First-principles data

(010)-oriented CsAsH surface in No. 12, d_slab = 8.5 Å by r²SCAN+D3(BJ)+SOC (remark: doubtful: it includes the strain energy of another functional's geometry) → surface energy 0.46 J m⁻²
(010)-oriented TaW3 surface in No. 71, d_slab = 4.5 Å by HISS (remark: doubtful: it includes the strain energy of another functional's geometry) → surface energy 3.70 J m⁻²
(11-20)-oriented ordered Mg0.25Cd0.5Zn0.25Se surface in No. 156, d_slab = 10.5 Å by SevenNet-l3i5 (machine-learned potential) → surface energy 0.28 J m⁻²
Cd6SSe4Te in C2, (100) surface, 6.5 Å film by HSE → surface energy 0.33 J m⁻²
(010)-oriented Cs2BaSn2S4 surface in No. 12, d_slab = 6.2 Å by LDA (remark: doubtful: it includes the strain energy of another functional's geometry) → surface energy 0.40 J m⁻²
(100)-oriented TaCoNi2 surface in No. 119, d_slab = 3.6 Å by MS-PBEl (remark: doubtful: it includes the strain energy of another functional's geometry) → surface energy 2.90 J m⁻²
ScCoBN in P4/nmm, (100) surface, 6.6 Å film by GGA-PBEsol → surface energy 2.63 J m⁻²
(100)-oriented ordered Cd0.4Zn0.6S surface in No. 5, d_slab = 4.4 Å by r²SCAN → surface energy 0.79 J m⁻²
SrCaGa2 in Amm2, (010) surface, 6.2 Å film by PET-MAD-S 1.6 (machine-learned potential) → surface energy 0.82 J m⁻²
BaHOBr in Pnma, (010) surface, 4.3 Å film by SevenNet-l3i5 (machine-learned potential) → surface energy 0.22 J m⁻²
(110)-oriented Ca5Mg surface in No. 123, d_slab = 11.1 Å by rMS-RPBEl (remark: doubtful: it includes the strain energy of another functional's geometry) → surface energy 0.46 J m⁻²
(100)-oriented TaMo10 surface in No. 12, d_slab = 11.2 Å by EAM (force field) → surface energy 2.58 J m⁻²
(10-10)-oriented Pd6Ge2As surface in No. 189, d_slab = 17.8 Å by r²SCAN+rVV10 → surface energy 1.68 J m⁻²
CaLaSe2 in I41/amd, (001) surface, 17.8 Å film by LDA (remark: doubtful: it includes the strain energy of another functional's geometry) → surface energy 0.59 J m⁻²
YScIr in Pnma, (001) surface, 8.6 Å film by vdW-DF-C09 (remark: doubtful: it includes the strain energy of another functional's geometry) → surface energy 1.55 J m⁻²
(100)-oriented Ag2SiSe3 surface in No. 36, d_slab = 6.0 Å by LDA (remark: doubtful: it includes the strain energy of another functional's geometry) → surface energy 0.25 J m⁻²